Relaxed structures from a DFT study of interstitial O near the interface of Hf0.5Zr0.5O2/SiO2 on Si(001)

They can include metastable forms and reference structures, such as a clean host or a free molecule. Learned potentials proposed many of the starting structures, and made any amorphous part.

A periodic cell (H4Hf17O131Si122Zr16), relaxed in r2SCAN:
290
Lattice="10.8885 0 0 0 10.8885 0 1.0861 -0.355 38.0228" pbc="T T T"
O 2.86 2.728 0.145
O 8.324 8.111 0.204
Si 4.036 3.856 0.289
Si 9.466 9.27 0.266
Si 1.596 1.731 0.415
Si 2.011 7.048 0.381
Si 4.113 9.386 0.42
Si 7.208 6.968 0.5
Si 7.516 1.798 0.569
Si 9.189 3.576 0.604
Si 0.248 8.147 1.543
Si 2.832 0.049 1.611
Si 8.488 0.019 1.716
Si 5.679 2.78 1.653
Si 3.033 5.46 1.725
Si 5.64 8.191 1.746
Si 8.316 5.38 1.798
Si 0.107 2.76 1.854
Si 4.278 1.373 2.974
Si 9.792 6.79 2.997
Si 1.537 9.527 2.999
Si 7.041 9.569 3.049
Si 1.567 4.152 3.073
Si 4.349 6.799 3.132
Si 9.79 1.291 3.196
Si 6.934 4.099 3.16
Si 5.634 0.021 4.385
Si 2.935 2.73 4.377
Si 8.354 2.7 4.443
Si 0.219 5.484 4.442
Si 2.917 8.183 4.388
Si 8.411 8.159 4.37
Si 5.652 5.46 4.536
Si 0.263 10.83 4.494
Si 1.614 1.363 5.791
Si 6.986 1.355 5.784
Si 4.258 4.071 5.803
Si 9.739 4.084 5.779
Si 1.573 6.837 5.785
Si 7.065 6.828 5.807
Si 4.291 9.535 5.766
Si 9.742 9.489 5.797
Si 8.366 -0.014 7.114
Si 0.22 2.718 7.133
Si 5.642 2.72 7.143
Si 2.913 5.458 7.134
Si 5.667 8.181 7.14
Si 2.957 0.008 7.165
Si 8.398 5.44 7.169
Si 0.211 8.149 7.168
Si 9.723 1.347 8.476
Si 4.321 1.369 8.53
Si 1.566 4.103 8.496
Si 7.006 4.07 8.505
Si 4.299 6.793 8.489
Si 9.749 6.797 8.544
Si 1.577 9.516 8.506
Si 7.033 9.536 8.508
Si 11.059 -0.035 9.835
Si 2.958 2.771 9.843
Si 5.699 0.011 9.875
Si 8.357 2.69 9.856
Si 5.649 5.433 9.865
Si 11.101 5.429 9.892
Si 2.957 8.157 9.858
Si 8.371 8.167 9.886
Si 1.565 1.364 11.08
Si 9.69 4.066 11.205
Si 1.59 6.803 11.227
Si 6.988 6.805 11.227
Si 4.361 9.51 11.197
Si 7.04 1.34 11.293
Si 4.319 4.092 11.28
Si 9.712 9.524 11.28
Si 2.962 0.047 12.395
Si 11.072 2.642 12.449
Si 8.331 5.442 12.574
Si 2.967 5.499 12.621
Si 5.689 8.171 12.647
Si 11.115 8.155 12.589
Si 8.338 -0.053 12.717
Si 5.685 2.711 12.654
Si 1.544 4.016 13.741
Si 1.667 9.588 13.768
Si 4.296 1.264 13.898
Si 9.797 1.315 13.948
Si 9.727 6.79 13.927
Si 7.003 4.11 14.035
Si 4.251 6.915 14.057
Si 7.019 9.46 14.185
Si 2.665 2.461 15.046
Si 10.93 5.165 15.072
Si 0.565 0.167 15.194
Si 8.717 2.958 15.192
Si 3.281 8.766 15.25
Si 5.839 5.759 15.322
Si 5.104 10.384 15.253
Si 8.261 7.808 15.489
O 1.593 1.365 15.627
O 9.833 4.076 15.719
O 7.067 6.737 15.776
H 0.805 5.84 16.146
O 3.208 3.228 16.374
O 8.124 2.167 16.499
H 5.362 -0.038 16.646
O 11.2 10.231 16.595
O 5.081 5.442 16.731
O 2.502 8.659 16.723
O 8.939 8.012 16.979
Si 1.282 9.345 17.575
O 1.094 3.894 17.828
Si 2.647 3.321 17.887
O 6.504 3.633 17.881
Si 7.824 2.71 17.993
Si 5.303 4.689 18.135
O 10.053 5.849 18.06
Si 9.807 7.456 18.249
O 11.242 8.199 18.241
Si 10.546 4.363 18.45
O 9.248 3.39 18.452
O 2.681 1.869 18.56
O 3.82 4.194 18.619
O 1.929 10.253 18.748
O 7.371 1.547 18.985
O 5.899 5.627 19.31
Si 2.054 0.769 19.555
O 8.998 7.747 19.654
O 11.455 1.33 19.914
O 6.645 10.135 20.006
O 11.009 4.33 20.076
Si 7.507 0.611 20.288
O 9.112 0.361 20.437
O 10.961 5.716 20.577
Si 6.414 5.284 20.814
O 2.929 0.617 20.898
O 7.9 4.688 21.012
Si 10.375 1.122 21.081
Si 9.207 8.081 21.241
Hf 5.994 8.875 21.352
O 5.349 4.235 21.49
O 6.39 6.757 21.518
O 10.414 9.034 21.516
O 7.061 1.273 21.68
O 3.292 5.805 21.714
Zr 9.801 4.635 21.818
O 10.04 2.501 21.928
O 4.144 8.291 21.949
O 7.872 8.695 22.056
O 2.912 3.186 22.188
Si 3.94 4.415 22.239
O 9.343 6.736 22.196
O 1.554 7.728 22.206
O 11.007 0.346 22.363
Si 3.022 7.224 22.426
O 5.379 10.352 22.615
Hf 3.173 1.096 22.806
Zr 0.679 9.283 23.139
O 11.343 4.847 23.214
O 2.565 10.029 23.319
Zr 7.593 6.723 23.396
Hf 6.591 0.906 23.584
O 4.915 2.004 23.633
O 1.614 1.872 23.758
O 3.87 4.64 23.9
O 8.89 4.917 23.935
O 6.488 5.081 23.865
Hf 10.441 1.619 23.964
O 8.415 2.015 24.039
O 3.342 7.239 24.101
O 5.873 7.677 24.1
Hf 1.88 3.872 24.231
Zr 4.424 9.257 24.174
O 11.481 7.878 24.724
O 10.629 -0.194 24.785
Zr 10.444 6.068 24.799
O 8.732 7.51 24.873
O 6.263 10.196 24.923
Hf 5.046 5.98 25.038
O 3.728 0.368 25.118
Zr 7.538 3.666 25.059
O 11.007 3.119 25.309
O 1.406 5.515 25.536
O 6.596 1.721 25.598
Zr 4.559 2.253 25.805
O 2.716 3.056 25.968
O 5.606 4.075 25.97
Hf 2.155 7.359 26.07
O 3.717 8.801 26.096
O 6.711 6.317 26.375
O 3.779 6.079 26.574
O 8.637 9.781 26.601
O 9.79 6.022 26.679
Zr 6.833 -0.219 26.813
Hf 10.54 10.485 26.829
O 1.469 0.823 26.922
Hf 8.306 7.619 26.869
O 1.268 9.156 26.936
O 8.008 3.78 26.97
Zr 3.032 10.507 26.98
O 9.941 1.508 27.119
Hf 0.926 2.76 27.209
O 4.73 0.898 27.414
O 6.522 8.824 27.635
Zr 6.497 4.949 27.944
O 1.897 6.907 28.114
O 9.955 7.941 28.136
O 7.297 1.158 28.253
O 10.396 3.951 28.279
O 2.24 3.789 28.402
Hf 8.882 2.537 28.466
O 4.905 3.655 28.469
Zr 3.349 5.5 28.562
O 8.02 6.195 28.624
Hf 9.953 5.884 28.844
O 5.21 6.418 28.929
O 10.61 10.364 28.932
O 2.773 9.73 28.963
Zr 11.707 8.541 29.064
Zr 5.615 1.898 29.274
O 0.907 1.89 29.437
O 7.29 3.49 29.48
Hf 5.774 8.347 29.468
O 5.416 10.484 29.731
O 3.729 1.516 29.963
O 11.078 6.946 30.217
Hf 2.351 2.972 30.286
O 9.249 1.903 30.36
O 2.921 5.105 30.462
O 7.378 8.208 30.466
Hf 3.614 10.378 30.603
Zr 10.881 0.51 30.67
O 9.537 4.7 30.819
O 4.415 8.484 30.981
O 0.896 9.383 30.987
O 5.831 2.538 31.333
Zr 7.911 3.271 31.495
O 1.972 0.88 31.688
O 1.038 3.705 31.725
Si 10.568 4.527 32.041
Si 7.706 8.43 32.031
O 3.482 3.371 32.171
O 7.073 4.981 32.163
Hf 11.159 7.881 32.233
O 2.391 7.232 32.347
O 9.168 7.876 32.301
O 9.875 0.136 32.392
O 7.458 9.983 32.384
Si 4.825 2.614 32.613
Zr 2.507 5.194 32.56
O 7.784 1.73 32.734
O 11.215 5.832 32.725
O 3.213 9.854 32.783
O 6.501 7.629 32.868
Si 8.395 0.269 33.019
O 4.277 1.126 32.996
Hf 4.056 7.973 33.044
Si 2.758 0.493 33.08
O 4.731 5.972 33.053
O 9.757 3.611 33.151
Si 6.377 5.976 33.194
O 5.435 3.341 33.941
O 11.199 8.734 34.025
O 1.93 0.793 34.4
O 2.432 5.226 34.524
O 8.237 0.076 34.64
O 7.189 5.856 34.605
Si 9.981 3.452 34.809
O 3.41 7.646 34.908
O 11.507 2.897 35.152
O 8.79 2.52 35.342
O 9.26 7.481 35.338
O 3.482 2.563 35.422
O 9.639 4.925 35.372
Si 1.954 1.97 35.526
Si 5.108 2.821 35.467
Si 2.443 6.485 35.54
Si 10.755 8.157 35.455
O 6.194 1.595 35.621
Si 8.49 6.073 35.565
Si 7.804 1.259 35.65
O 11.824 7.005 35.839
O 5.436 3.829 36.71
O 10.803 9.245 36.694
O 1.865 1.28 36.992
O 2.877 5.904 36.997
O 8.157 0.795 37.148
O 7.871 6.001 37.066
H 5.85 9.601 37.232
H 10.762 3.645 37.298
O 4.117 7.895 37.97

A periodic cell (H4Hf17O131Si122Zr16), relaxed in r2SCAN:
290
Lattice="10.8885 0 0 0 10.8885 0 1.0861 -0.355 38.0228" pbc="T T T"
O 2.86 2.74 0.138
O 8.326 8.123 0.194
Si 4.039 3.866 0.283
Si 9.469 9.28 0.258
Si 1.599 1.741 0.415
Si 2.016 7.061 0.379
Si 4.115 9.4 0.418
Si 7.212 6.979 0.496
Si 7.519 1.81 0.569
Si 9.192 3.59 0.601
Si 0.252 8.162 1.54
Si 2.837 0.064 1.614
Si 8.495 0.032 1.714
Si 5.683 2.795 1.652
Si 3.04 5.475 1.721
Si 5.645 8.206 1.742
Si 8.321 5.396 1.798
Si 0.112 2.776 1.852
Si 4.281 1.391 2.977
Si 9.796 6.808 2.999
Si 1.54 9.544 3
Si 7.045 9.585 3.047
Si 1.571 4.17 3.071
Si 4.354 6.816 3.13
Si 9.794 1.307 3.195
Si 6.937 4.116 3.16
Si 5.64 0.041 4.386
Si 8.36 2.719 4.443
Si 2.939 2.752 4.379
Si 0.226 5.504 4.443
Si 2.923 8.202 4.389
Si 8.415 8.18 4.372
Si 0.268 -0.038 4.496
Si 5.657 5.481 4.537
Si 1.618 1.386 5.793
Si 6.991 1.376 5.787
Si 4.262 4.095 5.807
Si 9.744 4.105 5.779
Si 1.579 6.859 5.788
Si 7.069 6.851 5.81
Si 9.746 9.512 5.8
Si 4.296 9.557 5.768
Si 8.373 0.011 7.121
Si 0.225 2.743 7.139
Si 5.648 2.744 7.146
Si 2.921 5.486 7.142
Si 5.673 8.206 7.144
Si 2.963 0.032 7.166
Si 8.404 5.464 7.17
Si 0.217 8.174 7.17
Si 4.325 1.395 8.533
Si 9.728 1.376 8.486
Si 1.572 4.13 8.502
Si 7.011 4.098 8.508
Si 4.305 6.824 8.502
Si 9.755 6.823 8.547
Si 1.581 9.544 8.509
Si 7.038 9.562 8.514
Si 11.068 -0.005 9.842
Si 2.965 2.8 9.849
Si 5.705 0.041 9.88
Si 8.36 2.723 9.865
Si 5.66 5.462 9.874
Si 11.109 5.458 9.898
Si 2.962 8.195 9.868
Si 8.379 8.193 9.89
Si 1.571 1.397 11.09
Si 9.695 4.1 11.214
Si 1.595 6.836 11.233
Si 7.001 6.831 11.238
Si 4.364 9.552 11.211
Si 7.038 1.375 11.302
Si 4.328 4.121 11.287
Si 9.717 9.553 11.282
Si 2.978 0.102 12.418
Si 11.072 2.673 12.456
Si 2.976 5.531 12.622
Si 8.35 5.478 12.596
Si 5.692 8.199 12.647
Si 11.12 8.19 12.597
Si 8.341 -0.021 12.715
Si 5.69 2.746 12.675
Si 1.543 4.058 13.735
Si 1.679 9.624 13.765
Si 4.291 1.327 13.948
Si 9.794 1.343 13.953
Si 9.743 6.833 13.956
Si 7.022 4.138 14.053
Si 4.265 6.937 14.063
Si 7.013 9.498 14.175
Si 2.639 2.532 15.089
Si 10.95 5.202 15.096
Si 0.57 0.201 15.187
Si 8.738 2.987 15.218
Si 3.291 8.79 15.24
Si 5.857 5.786 15.334
Si 5.106 10.417 15.26
Si 8.251 7.865 15.487
O 1.58 1.407 15.631
O 9.856 4.104 15.705
O 7.07 6.782 15.792
H 0.853 5.831 16.177
O 3.076 3.335 16.433
O 8.185 2.219 16.552
O 11.215 10.266 16.588
H 5.379 -0.037 16.661
O 5.106 5.439 16.739
O 2.505 8.667 16.707
O 8.916 8.126 16.976
Si 1.303 9.381 17.559
O 6.498 3.615 17.919
Si 7.87 2.765 18.044
Si 2.601 3.398 17.98
O 10.036 5.945 18.007
O 1.078 4.002 18.084
Si 5.312 4.691 18.148
Si 9.799 7.538 18.217
O 11.238 8.269 18.241
O 9.244 3.505 18.533
O 2.681 1.922 18.609
O 3.833 4.231 18.659
Si 10.52 4.531 18.657
O 1.99 10.282 18.712
O 7.448 1.565 19.015
O 5.917 5.629 19.323
Si 2.082 0.773 19.559
O 9.027 7.787 19.653
O 0.577 1.28 19.929
O 6.655 10.12 19.98
O 10.76 4.787 20.229
Si 7.537 0.578 20.276
O 9.132 0.255 20.431
Si 6.377 5.236 20.829
O 2.946 0.594 20.909
Si 10.375 1.046 21.069
O 7.827 4.578 21.066
O 1.875 7.881 21.191
Si 9.212 8.027 21.251
Hf 6.027 8.848 21.328
O 5.304 4.18 21.474
O 6.39 6.71 21.532
O 10.407 8.958 21.638
O 7.109 1.221 21.686
O 3.284 5.757 21.712
Zr 9.72 4.492 21.821
O 10.005 2.43 21.898
O 4.232 8.249 22.028
O 9.323 6.617 22.097
O 7.878 8.639 22.065
O 2.876 3.141 22.208
Si 3.91 4.37 22.241
Si 2.99 7.226 22.309
O 10.993 0.313 22.379
O 1.303 7.393 22.526
O 5.397 10.316 22.599
Hf 3.157 1.043 22.822
O 11.28 4.752 23.187
Zr 11.508 9.316 23.246
O 2.535 9.928 23.292
Zr 7.588 6.657 23.385
Hf 6.585 0.872 23.573
O 4.905 1.965 23.61
O 1.589 1.817 23.765
O 6.454 5.028 23.848
O 3.846 4.59 23.903
Hf 10.42 1.591 23.978
O 8.411 2.002 24.039
O 8.851 4.895 23.975
O 3.33 7.223 24.055
O 5.899 7.623 24.139
Zr 4.439 9.175 24.136
Hf 1.857 3.83 24.213
Zr 10.435 6.022 24.793
O 8.745 7.479 24.841
O 11.451 7.859 24.779
O 10.613 10.647 24.784
O 6.258 10.164 24.915
Hf 5.023 5.94 25.017
O 3.693 0.334 25.071
Zr 7.507 3.639 25.071
O 10.992 3.085 25.312
O 1.408 5.485 25.489
O 6.582 1.689 25.584
Zr 4.54 2.22 25.772
O 2.696 3.015 25.957
O 5.581 4.036 25.974
Hf 2.161 7.329 26.055
O 3.714 8.769 26.074
O 6.725 6.259 26.357
O 3.775 6.048 26.564
O 8.625 9.754 26.584
O 9.784 5.981 26.666
Hf 8.303 7.586 26.841
Zr 6.816 10.637 26.802
O 1.451 0.785 26.908
O 1.272 9.131 26.932
Hf 10.524 10.44 26.86
Zr 3.024 10.474 26.949
O 7.994 3.745 26.977
O 9.929 1.467 27.113
Hf 0.923 2.721 27.211
O 4.712 0.872 27.385
O 6.519 8.785 27.617
Zr 6.495 4.928 27.947
O 1.89 6.872 28.099
O 9.963 7.921 28.1
O 7.284 1.132 28.241
O 10.389 3.919 28.271
O 2.237 3.761 28.393
Hf 8.875 2.504 28.461
O 4.899 3.645 28.489
Zr 3.351 5.471 28.556
O 8.022 6.178 28.615
Hf 9.953 5.858 28.829
O 5.209 6.401 28.92
O 2.772 9.703 28.945
O 10.602 10.333 28.937
Zr 11.716 8.509 29.054
Zr 5.609 1.877 29.268
O 0.908 1.86 29.427
O 7.291 3.464 29.478
Hf 5.775 8.329 29.458
O 5.409 10.462 29.71
O 3.726 1.493 29.956
O 11.071 6.926 30.202
Hf 2.349 2.952 30.281
O 9.251 1.874 30.355
O 2.907 5.088 30.453
O 7.38 8.201 30.456
Hf 3.606 10.353 30.588
Zr 10.883 0.488 30.674
O 9.54 4.677 30.808
O 4.414 8.466 30.97
O 0.908 9.36 30.977
O 5.833 2.511 31.327
Zr 7.913 3.25 31.492
O 1.97 0.863 31.684
O 1.038 3.68 31.722
Si 10.57 4.507 32.032
Si 7.709 8.414 32.023
O 3.487 3.356 32.158
O 7.074 4.961 32.157
Hf 11.163 7.862 32.228
O 2.394 7.213 32.339
O 9.171 7.857 32.288
O 9.879 0.117 32.395
O 7.463 9.964 32.387
Si 4.827 2.596 32.607
Zr 2.51 5.175 32.559
O 7.788 1.711 32.731
O 11.219 5.813 32.712
O 3.214 9.838 32.772
O 6.503 7.611 32.855
Si 8.397 0.252 33.023
O 4.276 1.111 32.994
O 4.733 5.955 33.047
Hf 4.059 7.957 33.035
Si 2.759 0.476 33.076
O 9.756 3.598 33.144
Si 6.38 5.958 33.189
O 5.437 3.328 33.932
O 11.201 8.722 34.014
O 1.933 0.78 34.396
O 2.432 5.221 34.522
O 8.239 0.066 34.644
O 7.193 5.845 34.598
Si 9.983 3.444 34.804
O 3.412 7.639 34.898
O 11.508 2.886 35.144
O 8.789 2.514 35.334
O 9.262 7.475 35.328
O 3.483 2.556 35.412
O 9.642 4.918 35.363
Si 10.756 8.153 35.449
Si 1.957 1.96 35.521
Si 5.11 2.815 35.462
Si 2.445 6.482 35.537
O 6.194 1.588 35.617
Si 8.493 6.067 35.56
Si 7.805 1.254 35.651
O 11.825 7.001 35.832
O 5.439 3.829 36.699
O 10.806 9.246 36.682
O 1.868 1.278 36.99
O 2.883 5.912 36.996
O 7.877 6.003 37.063
O 8.159 0.8 37.151
H 5.85 9.617 37.23
H 10.763 3.657 37.294
O 4.119 7.91 37.964

A periodic cell (H4Hf17O131Si122Zr16, charge -1, net moment 1 μB), relaxed in r2SCAN:
290
Lattice="10.8885 0 0 0 10.8885 0 1.0861 -0.355 38.0228" pbc="T T T"
O 2.862 2.734 0.204
Si 9.469 9.269 0.248
Si 4.038 3.863 0.282
O 8.325 8.116 0.253
Si 1.595 1.733 0.416
Si 2.01 7.038 0.357
Si 4.119 9.384 0.401
Si 7.521 1.796 0.545
Si 7.208 6.965 0.493
Si 9.199 3.577 0.591
Si 0.254 8.145 1.534
Si 2.841 0.048 1.603
Si 5.689 2.782 1.646
Si 8.495 0.023 1.708
Si 3.034 5.464 1.726
Si 5.643 8.195 1.743
Si 8.323 5.376 1.794
Si 0.105 2.762 1.861
Si 4.287 1.373 2.958
Si 9.8 6.789 2.98
Si 1.543 9.525 2.982
Si 7.049 9.571 3.034
Si 1.572 4.153 3.064
Si 4.351 6.803 3.121
Si 9.79 1.29 3.19
Si 6.94 4.098 3.15
Si 5.641 0.023 4.374
Si 2.943 2.728 4.367
Si 8.357 2.7 4.439
Si 0.222 5.484 4.434
Si 2.921 8.186 4.381
Si 8.418 8.158 4.358
Si 5.655 5.46 4.525
Si 0.27 10.827 4.482
Si 4.298 9.536 5.748
Si 1.62 1.36 5.774
Si 6.991 1.353 5.771
Si 4.265 4.07 5.788
Si 9.744 4.083 5.763
Si 1.579 6.837 5.769
Si 7.071 6.826 5.788
Si 9.751 9.486 5.78
Si 8.375 -0.016 7.1
Si 0.224 2.715 7.119
Si 5.649 2.719 7.133
Si 2.919 5.457 7.121
Si 5.674 8.179 7.123
Si 2.964 0.005 7.151
Si 8.402 5.437 7.155
Si 0.218 8.148 7.157
Si 9.73 1.344 8.457
Si 4.325 1.366 8.51
Si 1.568 4.102 8.473
Si 7.015 4.067 8.491
Si 4.308 6.791 8.468
Si 9.756 6.793 8.521
Si 1.587 9.514 8.489
Si 7.041 9.532 8.483
Si 11.067 -0.035 9.82
Si 8.367 2.685 9.848
Si 2.957 2.769 9.821
Si 2.969 8.155 9.845
Si 5.709 0.009 9.854
Si 5.655 5.431 9.851
Si 11.105 5.424 9.876
Si 8.378 8.161 9.862
Si 1.569 1.367 11.06
Si 9.7 4.062 11.192
Si 1.599 6.795 11.199
Si 7 6.802 11.199
Si 4.38 9.506 11.173
Si 9.718 9.516 11.247
Si 7.045 1.333 11.274
Si 4.317 4.085 11.251
Si 2.981 0.056 12.37
Si 11.084 2.641 12.454
Si 5.678 2.707 12.63
Si 8.334 5.436 12.562
Si 2.968 5.487 12.602
Si 11.123 8.149 12.559
Si 5.712 8.168 12.63
Si 8.346 -0.07 12.693
Si 1.561 4.011 13.744
Si 1.682 9.589 13.709
Si 4.302 1.263 13.886
Si 9.793 1.298 13.918
Si 9.751 6.776 13.889
Si 6.98 4.109 13.998
Si 4.26 6.909 14.009
Si 7.046 9.444 14.17
Si 2.684 2.466 15.079
Si 10.928 5.146 15.074
Si 0.573 0.154 15.16
Si 8.665 2.922 15.165
Si 3.3 8.763 15.193
Si 5.13 10.381 15.227
Si 5.825 5.759 15.326
Si 8.306 7.775 15.482
O 1.596 1.352 15.583
O 9.795 4.048 15.569
O 7.083 6.725 15.678
H 0.784 5.82 16.152
O 7.994 2.14 16.419
O 3.247 3.22 16.382
O 11.197 10.163 16.5
H 5.38 -0.052 16.621
O 2.519 8.627 16.631
O 5.061 5.521 16.726
O 8.995 7.921 16.938
Si 1.297 9.304 17.51
O 6.548 3.758 17.792
O 1.164 3.927 17.815
Si 7.815 2.756 17.943
Si 2.688 3.341 17.926
O 10.134 5.767 18.032
O 11.301 8.131 18.139
O 9.28 3.37 18.184
Si 5.347 4.779 18.156
Si 9.872 7.353 18.236
O 2.731 1.864 18.539
O 3.884 4.221 18.612
Si 10.597 4.279 18.56
O 1.961 10.259 18.603
O 7.314 1.66 18.978
O 5.943 5.769 19.273
Si 2.09 0.733 19.505
O 9.101 7.735 19.61
O 0.614 1.255 19.887
O 6.693 10.208 19.933
O 10.856 3.949 20.073
Si 7.52 0.686 20.265
O 9.128 0.502 20.357
O 10.872 6.305 20.704
O 2.978 0.45 20.794
O 8.052 4.877 20.826
Si 6.598 5.546 20.771
Si 10.401 1.186 21.057
Si 9.904 7.514 21.072
O 6.589 7.083 21.392
Hf 5.926 9.114 21.372
O 5.549 4.587 21.563
O 7.02 1.265 21.672
O 3.423 3.018 21.711
Zr 9.981 4.719 21.69
O 3.233 5.781 21.686
O 10.215 8.953 21.655
O 10.076 2.527 21.964
Si 4.045 4.422 22.111
O 1.597 7.864 22.146
O 4.189 8.255 22.07
O 10.984 0.346 22.325
O 9.204 6.734 22.409
Si 2.994 7.201 22.43
Hf 3.324 1.156 22.63
O 5.016 10.593 22.602
O 7.281 9.287 22.73
Zr 11.527 9.331 23.147
O 11.456 4.946 23.204
O 2.49 10.123 23.334
Zr 7.441 7.269 23.425
O 1.728 2.101 23.521
Hf 6.655 0.736 23.581
O 5.046 2 23.713
O 3.876 4.533 23.791
Hf 10.495 1.693 23.896
O 6.709 5.363 23.925
O 8.444 1.851 24.033
O 9.112 4.535 24.075
O 3.213 7.139 24.106
Zr 4.271 9.312 24.177
O 5.667 7.717 24.326
Hf 1.882 3.963 24.368
O 11.434 7.868 24.695
O 10.701 -0.119 24.789
Zr 10.314 6.052 24.775
Zr 7.575 3.626 24.961
Hf 5.033 5.921 25.017
O 8.68 7.521 24.967
O 6.067 10.176 24.994
O 3.633 0.401 25.191
O 11.11 3.029 25.347
O 6.657 1.635 25.643
O 1.251 5.5 25.653
Zr 4.591 2.212 25.758
O 5.629 4.06 25.892
O 2.76 3.063 26.042
Hf 2.066 7.35 26.046
O 3.588 8.8 26.089
O 6.616 6.36 26.487
O 3.715 6.032 26.55
O 8.61 9.78 26.591
O 9.719 6.039 26.713
Zr 6.8 -0.195 26.814
Hf 10.507 10.503 26.79
O 7.974 3.752 26.943
Hf 8.242 7.617 26.947
O 1.447 0.815 27.02
O 1.187 9.143 26.96
Zr 3.014 10.515 26.993
O 9.927 1.514 27.151
Hf 0.932 2.746 27.248
O 4.75 0.863 27.444
O 6.506 8.838 27.699
Zr 6.477 4.923 27.904
O 1.858 6.911 28.135
O 9.89 7.933 28.214
O 7.282 1.123 28.319
O 10.373 3.942 28.306
Hf 8.839 2.545 28.435
O 4.888 3.634 28.442
O 2.213 3.802 28.455
Zr 3.319 5.522 28.537
O 7.987 6.143 28.68
Hf 9.925 5.875 28.844
O 10.573 10.371 28.945
O 5.152 6.42 28.956
O 2.748 9.694 28.983
Zr 11.667 8.547 29.057
Zr 5.584 1.882 29.256
O 0.897 1.894 29.491
O 7.251 3.472 29.494
Hf 5.736 8.331 29.485
O 5.37 10.461 29.787
O 3.703 1.503 29.99
Hf 2.349 2.975 30.307
O 11.057 6.94 30.254
O 9.222 1.911 30.37
O 2.923 5.108 30.492
O 7.344 8.187 30.494
Hf 3.565 10.361 30.613
Zr 10.842 0.516 30.654
O 9.508 4.685 30.862
O 4.38 8.466 31.028
O 0.884 9.386 30.998
O 5.808 2.525 31.354
Zr 7.886 3.256 31.465
O 1.963 0.87 31.729
O 1.027 3.71 31.75
Si 7.681 8.434 32.044
Si 10.551 4.52 32.066
O 3.461 3.366 32.216
O 7.066 4.973 32.19
Hf 11.134 7.873 32.2
O 9.144 7.893 32.342
O 9.856 0.134 32.412
O 2.362 7.239 32.386
O 7.427 9.988 32.401
Zr 2.484 5.2 32.534
Si 4.811 2.61 32.626
O 7.769 1.743 32.776
O 11.188 5.829 32.757
O 3.214 9.854 32.843
O 6.488 7.632 32.906
Si 8.376 0.274 33.016
Hf 4.044 7.973 33.04
Si 2.753 0.492 33.106
O 4.266 1.142 33.08
O 4.719 5.969 33.08
O 9.768 3.596 33.196
Si 6.363 5.975 33.199
O 5.428 3.347 33.961
O 11.205 8.717 34.033
O 1.924 0.794 34.436
O 2.413 5.207 34.535
O 7.177 5.851 34.626
O 8.223 0.069 34.651
Si 9.978 3.449 34.828
O 3.407 7.64 34.947
O 11.499 2.899 35.215
O 8.798 2.515 35.402
O 9.63 4.913 35.422
O 9.259 7.473 35.38
Si 10.763 8.139 35.443
Si 1.95 1.975 35.538
O 3.478 2.567 35.488
Si 5.102 2.824 35.465
Si 2.437 6.471 35.524
Si 7.797 1.257 35.644
Si 8.482 6.066 35.562
O 6.189 1.605 35.665
O 11.825 7 35.891
O 5.432 3.836 36.723
O 10.796 9.242 36.694
O 1.858 1.28 37.019
O 2.874 5.881 37.002
O 7.859 6.003 37.079
O 8.142 0.772 37.156
H 5.856 9.595 37.216
H 10.806 3.673 37.311
O 4.122 7.888 37.986
